Sr$_2$Bi$_3$ (space group No. 52), r2SCAN-relaxed structure, c < b < a by r2SCAN + Boltzmann transport with a constant mean free path (remark: this method missed its lab check; without dispersion, so weakly bound layers or chains may lie too far apart; so anisotropic that a polycrystal's value can lie far from the mean) → weak-field ordinary Hall coefficient at 295 K with the magnetic field along the a axis 1.65 ×10⁻¹⁰ m³/C, ordinary Hall effect (OHE) coefficient in a weak b-axis magnetic field at 295 K (negative for electrons) -11.6 ×10⁻¹⁰ m³/C, low-field ordinary R$_H$ (295 K, H ∥ c) -9.97 ×10⁻¹⁰ m³/C, 295 K ordinary Hall coeff. (low field, avg. over directions, − for electrons, + for holes) -6.64 ×10⁻¹⁰ m³/C
a-InGaZnO$_4$ obtained at a quenching rate of 270 K ps⁻¹, O atom (bonded to 2 Ga and 1 Zn at 1.88 to 2.00 Å), melt-quench model no. 7, without defects by r2SCAN with semicore states (remark: such values missed their lab check; a learned potential made the glass) → electric quadrupole coupling constant C_Q of the O-17 nucleus 4.90 MHz
bare α-Al$_2$O$_3$(0001) slab, ordered monolayer of the phosphonic acid C11H23O3P (R-PO(OH)2 → RPO3H* + H*, R = undec-10-enyl, H* on a surface anion), areal density 3.41 nm⁻², 2-molecule supercell by rev-vdW-DF2 (remark: protons moved, so the layer isn't quite the equation's product; includes a rearrangement of the surface) → gauche defect count of the molecular tails 0 per cell, average number of bonds anchoring the adsorbate to the surface 2 per molecule, mean bond length between adsorbate O and surface Al 1.79 Å
the gas-phase reaction Ru(acac)2(cod) → Ru(acac)(cod) + acac, acac: acetylacetonato, cod: 1,5-cyclooctadiene by a collision-limit estimate on PBE0-D3(BJ) (remark: not checked against measurements) → log₁₀ of the upper-bound high-pressure-limit rate coefficient in s⁻¹ at 200 °C -7.3, log₁₀ of the upper-bound high-pressure-limit rate coefficient in s⁻¹ at 300 °C -2.1, log₁₀ of the upper-bound high-pressure-limit rate coefficient in s⁻¹ at 400 °C 1.5